compound & space group & case & functional & remark & substitution energy [eV] \\
\hline
L21 AlFe₂Mn & - & Mo(Mn) defect, 1 out of 8 & GGA-PBEsol & not the ground state & -0.32 \\
tetragonal HfCs₂BrI₅ & I4mm & Rb(Cs) defect, 1 out of 8 & HSE & doubtful: it includes the strain energy of another functional's geometry & 0.26 \\
tetragonal GaPt₈ & I4/mmm & Ir(Pt) defect (next to 2 Ga and 10 Pt), 1 out of 24 & SevenNet-l3i5 (machine-learned potential) & - & 0.36 \\
CaCuO2 & P4/mmm & Ta substituting for Ca, 1 in 8 & GGA-PBEsol & - & -0.23 \\
cubic SnCdCs₂Cl₆ & Fm3̄m & I(Cl) defect, 1 out of 18 & HSE & doubtful: it includes the strain energy of another functional's geometry & 0.93 \\
stannite SnHgCu₂Se₄ & I4̄2m & Mn(Cu) defect, 1 out of 8 & GGA-PBEsol & - & 0.33 \\
hexagonal SnPb₃Zr₅ & P6₃/mcm & Al(Sn) defect, 1 out of 4 & PET-OMat-S (machine-learned potential) & - & -0.02 \\
B2 RuV & - & Sb(Ru) defect, 1 out of 16 & r²SCAN & - & 1.74 \\
orthorhombic Al₃InSc₂N₆ & Pmm2 & Zn(Al) defect (site 3 of 3), 1 out of 12 & r²SCAN & - & 4.13 \\
cubic InLiRb₂F₆ & Fm3̄m & Sr(Rb) defect, 1 out of 8 & DFT-LDA & doubtful: it includes the strain energy of another functional's geometry & -0.42 \\
monoclinic BiLa₆Se₅ & C2/m & Te(Se) defect (site 1 of 3), 1 out of 15 & DFT-LDA & doubtful: it includes the strain energy of another functional's geometry & 1.01 \\
tetragonal SnCu₃ & I4/mmm & Ni(Cu) defect (site 2 of 2), 1 out of 24 & GGA-PBEsol & - & -0.49 \\
orthorhombic Fe₃O₄ & Amm2 & Cu(Fe) defect (site 1 of 2), 1 out of 18 & HSE & doubtful: it includes the strain energy of another functional's geometry & 1.02 \\
tetragonal PdNa₂H₄ & I4/mmm & Ag(Pd) defect, 1 out of 4 & PET-OMat-S (machine-learned potential) & - & 1.99 \\
cubic BAs & - & Fe(B) defect, 1 out of 27 & r²SCAN+rVV10 & - & 2.70 \\
monoclinic Y₄SiAsS₂ & P2/m & Sn(Si) defect, 1 out of 4 & r²SCAN & - & 0.66 \\